{"compound": "zinc-blende InSb", "space_group": "F-43m", "system": "Cl on Sb's site", "method": "DD-RSH-CAM", "remark": "this charge state isn't settled", "distance from the Cl atom to its nearest neighbour, In (charge 0) [Å]": 2.65, "displacement of the Cl atom from the lattice site (charge 0) [Å]": 1.09}
{"compound": "gamma-InSe", "space_group": "R3m, No. 160", "system": "interstitial Cl (Cl_i)", "method": "r2SCAN+rVV10", "distance from the Cl atom to its nearest neighbour, In (charge +1) [Å]": 2.50}